First-principles data

We ran GW (G₀W₀@r2SCAN) on CaBi2HfO6 (R3) (-3.6% biaxial strain in the (0001) plane) and found that its theoretical E_gap is 4.37 eV.
We ran DFT (PBEsol) on Fe3GaSi2 (P6/mmm) (+1.6% biaxial strain in the (0001) plane, other dimensions held) and found that its theoretical E_gap is 0.00 eV.